DFT results

| compound | symmetry | system | method | result |
|---|---|---|---|---|
| Sc5Bi2Sb2Te | C2/m, #12 | - | MACE-MPA-0 (machine-learned potential) | ΔEf -0.9 eV atom⁻¹ |
| CrRu2Zn intermetallic | P4/mmm, #123 | - | MVS | density of states N(E) averaged over approximately EF ± 0.2 eV 0.907 states/eV per atom; Fermi velocity averaged over the Fermi surface 2.960 10⁵ m/s |
| Mo6IrPt intermetallic | Pm-3, #200 | neutral Ir on the Pt site (IrPt), 32-atom cell | r2SCAN | density of states N(E) averaged over approximately EF ± 0.4 eV 1.050 states/eV per atom |
| MnFe2 intermetallic | Fmmm, #69 | (001) slab, 6.0 Å film | PET-OMat-S (machine-learned potential) | surface energy γ 2.5 J/m² |
| RbCo3O6 (rubidium cobalt oxide) | - | (010) slab, about 13 Å thick (on the ordered crystal's own axes) | LDA | magnetic moment per atom 0.3 Bohr magnetons per atom |
| Mg12AuIn3 | P4/mmm | Pb substituting for In (site 1 of 2), 1 in 6 | WC | density of states N(E) averaged over approximately EF ± 0.4 eV 0.412 states/eV per atom |
| MgCuSb (magnesium copper antimonide) | P63mc, #186 | (10-10) slab, 11.2 Å film | r2SCAN | calculated E_gap 0.0 eV |
| YLuTa2O8 (yttrium lutetium tantalum oxide) | C2, #5 | - | r2SCAN | ΔEf -3.6 eV atom⁻¹ |